Computed values

formula, system, method, remark, result
amorphous In-Ga-Zn oxide (In:Ga:Zn = 4:2:3), metal atom (of those within 4 Å) whose 1s level changes most at an O vacancy (charge +2), LAK on r2SCAN geometries, such values missed their lab check; a learned potential made the glass; some sites aren't minima in HSE06; some sites include a lasting rearrangement of the glass, site-averaged magnitude of the ⁶⁷Zn NMR quadrupolar coupling C_Q (11 such Zn sites) 36.4 MHz; smallest magnitude of C_Q = e²qQ/h for ⁶⁷Zn among 11 sites where the species is Zn 12.3 MHz; maximum magnitude of the ⁶⁷Zn quadrupolar coupling constant C_Q over 11 sites where that atom is Zn 60.5 MHz; 1σ spread in the magnitude of C_Q(⁶⁷Zn) across 11 Zn sites 15.4 MHz; size of the quadrupole coupling C_Q of ⁶⁷Zn (mean over the 3 sites where it's bonded to 3 O) 55.1 MHz; size of the quadrupole coupling C_Q of ⁶⁷Zn (mean over the 8 sites where it's bonded to 4 O) 29.4 MHz
low-density a-InGaZnO4 model with ρ = 5.53 g·cm⁻³, nearest metal to an H on metal at an O vacancy holding one H (charge -1; with two electrons trapped on metals), HSE06 on r2SCAN geometries, such values missed their lab check; a learned potential made the glass; some sites may ionize in a larger cell; most sites include a lasting rearrangement of the glass; most sites are probably less stable than at charge +1, site-averaged magnitude of the ⁶⁷Zn NMR quadrupolar coupling C_Q (5 such Zn sites) 22.8 MHz; smallest magnitude of C_Q = e²qQ/h for ⁶⁷Zn among 5 sites where the species is Zn 14.4 MHz; maximum magnitude of the ⁶⁷Zn quadrupolar coupling constant C_Q over 5 sites where that atom is Zn 37.8 MHz; 1σ spread in the magnitude of C_Q(⁶⁷Zn) across 5 Zn sites 9.5 MHz
amorphous indium gallium zinc oxide with an atomic ratio of In:Ga:Zn = 1:1:2, metal atom (of those within 4 Å) whose 1s level changes most at interstitial H (charge +1), HSE06 on r2SCAN geometries, such values missed their lab check; a learned potential made the glass; some sites include a lasting rearrangement of the glass, site-averaged magnitude of the ⁶⁷Zn NMR quadrupolar coupling C_Q (12 such Zn sites) 22.7 MHz; smallest magnitude of C_Q = e²qQ/h for ⁶⁷Zn among 12 sites where the species is Zn 12.9 MHz; maximum magnitude of the ⁶⁷Zn quadrupolar coupling constant C_Q over 12 sites where that atom is Zn 50.6 MHz; 1σ spread in the magnitude of C_Q(⁶⁷Zn) across 12 Zn sites 10.4 MHz
"indium zinc oxide (amorphous, 1 In per 5 Zn)", metal with a share of the trapped electrons at an O vacancy holding one H (charge -1; with two electrons trapped on metals), HSE06 on r2SCAN geometries, such values missed their lab check; a learned potential made the glass; most sites may ionize in a larger cell; most sites are probably less stable than at charge +1, site-averaged magnitude of the ⁶⁷Zn NMR quadrupolar coupling C_Q (6 such Zn sites) 29.6 MHz; smallest magnitude of C_Q = e²qQ/h for ⁶⁷Zn among 6 sites where the species is Zn 15.3 MHz; maximum magnitude of the ⁶⁷Zn quadrupolar coupling constant C_Q over 6 sites where that atom is Zn 40.4 MHz; 1σ spread in the magnitude of C_Q(⁶⁷Zn) across 6 Zn sites 9.1 MHz
"indium zinc oxide (amorphous, 1 In per 3 Zn)", metal with a share of the trapped electrons at an O vacancy holding one H (charge -1; with two electrons trapped on metals), HSE06 on r2SCAN geometries, such values missed their lab check; a learned potential made the glass; most sites may ionize in a larger cell; some sites include a lasting rearrangement of the glass; most sites are probably less stable than at charge +1, site-averaged magnitude of the ⁶⁷Zn NMR quadrupolar coupling C_Q (10 such Zn sites) 28.9 MHz; smallest magnitude of C_Q = e²qQ/h for ⁶⁷Zn among 10 sites where the species is Zn 15.5 MHz; maximum magnitude of the ⁶⁷Zn quadrupolar coupling constant C_Q over 10 sites where that atom is Zn 45.6 MHz; 1σ spread in the magnitude of C_Q(⁶⁷Zn) across 10 Zn sites 11.4 MHz; size of the quadrupole coupling C_Q of ⁶⁷Zn (mean over the 4 sites where it's bonded to 2 O) 41.2 MHz; size of the quadrupole coupling C_Q of ⁶⁷Zn (mean over the 6 sites where it's bonded to 3 O) 20.6 MHz